First-principles data

| formula | system | functional | remark | thermochemical threshold energy at 0 K [eV] |
|---|---|---|---|---|
| the gas-phase dissociative ionization e⁻ + Ir(Me-amd)(C2H4) → Ir(C2H4) + Me-amd⁺ (rearranged) + 2 e⁻ | Me-amd: N,N'-dimethylacetamidinato | ωB97M-V//ωB97X-D3(BJ) | not checked against measurements | 11.77 |
| gas-phase reaction e + GeHFCl<sub>2</sub> → GeFCl<sub>2</sub> + H⁺ + 2e | - | PBE0-D3(BJ)//ωB97X-D3(BJ) | not checked against measurements | 16.89 |
| gas-phase EI fragmentation WF<sub>2</sub> + e⁻ → [WF]⁺ + F + 2e⁻ | - | B2GP-PLYP-D3(BJ)//ωB97X-D3(BJ) | not checked against measurements; a ground state's spin is unsure | 14.47 |
| gas-phase dissociative ionization e⁻ + InMe2(GeH3) → InMe(GeH3) + CH3⁺ + 2 e⁻ | - | PBE0-D3(BJ)//ωB97X-D3(BJ) | not checked against measurements | 12.55 |